Calculated properties

| compound | symmetry | system | experiment | method | remark | result |
|---|---|---|---|---|---|---|
| NbTaAl₂O₈ | C2, No. 5 | neutral Ta-on-Al antisite (Ta_Al) (site 2 of 2), 24-atom host supercell | - | DFT (r2SCAN) | - | theoretical largest spacing between adjacent energy levels near the Fermi level 2.820 eV; theoretical E_gap (HOMO-LUMO) 0.000 eV |
| Cd₂SSe | I4̄2d, No. 122 | - | - | HSE12 | - | theoretical largest spacing between adjacent energy levels near the Fermi level 2.108 eV; theoretical E_gap (HOMO-LUMO) 2.108 eV |
| Ga₅InP₄As₂ | C222, No. 21 | S substitutional on As (S_As), site fraction 1/4 | - | DFT (LDA) | - | theoretical largest spacing between adjacent energy levels near the Fermi level 0.609 eV; theoretical E_gap (HOMO-LUMO) 0.000 eV |
| Li2CoSnS4 | Pc | Zn substituting for Li (site 2 of 2), 1 in 8 | undoped Li2CoSnS4 (monoclinic, Pc): band gap 2.42 eV | HSE12s | - | theoretical largest spacing between adjacent energy levels near the Fermi level 2.239 eV; theoretical E_gap (HOMO-LUMO) 0.398 eV; net spin magnetisation per cell 11 Bohr magnetons; highest spin moment of any atom 2.697 Bohr magnetons |
| Zn₃Hg₃S₂Se₄ | P3m1, No. 156 | neutral S vacancy (V_S) (next to 4 Hg), 48-atom host supercell | - | HISS+SOC | - | theoretical largest spacing between adjacent energy levels near the Fermi level 1.297 eV; theoretical E_gap (HOMO-LUMO) 1.297 eV |
| SnSi₄C₅ | Cm, No. 8 | B substitutional on C (B_C) (site 2 of 5), site fraction 1/15 | - | GFN1-xTB (tight binding) | - | theoretical largest spacing between adjacent energy levels near the Fermi level 1.618 eV; theoretical E_gap (HOMO-LUMO) 0.000 eV |
| Sn₂HgMgP₄ | I4̄, No. 82 | - | - | DD-r²SCANH | - | theoretical largest spacing between adjacent energy levels near the Fermi level 1.350 eV; theoretical E_gap (HOMO-LUMO) 1.350 eV |
| Pb₇Se₄Te₃ | Cm, No. 8 | P substitutional on Se (P_Se) (site 2 of 4), site fraction 1/12 | - | DFT (r2SCAN) | - | theoretical largest spacing between adjacent energy levels near the Fermi level 0.498 eV; theoretical E_gap (HOMO-LUMO) 0.000 eV |
| Re₆Cs₄Se₁₃ | C2/c, No. 15 | - | - | SCAN | - | theoretical largest spacing between adjacent energy levels near the Fermi level 1.296 eV; theoretical E_gap (HOMO-LUMO) 1.296 eV |
| Ga₂B₅P₆Sb | R3m, No. 160 | - | - | HSE03+SOC | - | theoretical largest spacing between adjacent energy levels near the Fermi level 0.396 eV; theoretical E_gap (HOMO-LUMO) 0.396 eV |
| copper molybdate-III | - | Cd substitutional on Cu (Cd_Cu), site fraction 1/4 | - | PBE0 | not the ground state | theoretical largest spacing between adjacent energy levels near the Fermi level 3.773 eV; theoretical E_gap (HOMO-LUMO) 3.773 eV; net spin magnetisation per cell 3 Bohr magnetons; highest spin moment of any atom 0.776 Bohr magnetons |
| NiHfSi | R3̄m, No. 166 | - | - | hybrid DFT (HSE06) | - | theoretical largest spacing between adjacent energy levels near the Fermi level 0.362 eV; theoretical E_gap (HOMO-LUMO) 0.362 eV |